Formula, Method, Remark, Reaction energy for separately adsorbed reactants and products [eV]
surface reaction CH₂CHCHCH₂_ads → CH₂CHCCH₂_ads + H_ads on single-crystal Mo(110), r2SCAN+rVV10//rev-vdW-DF2, not checked against measurements, -0.62